Simulation summary

Within GGA-PBE, Cd1 Sb4 (P21/c) is found to have a volume of 34 Å³/atom. MgZn2-type ScOs2 was studied in PET-OMat-S (machine-learned potential), where its volume equals 17 Å³/atom.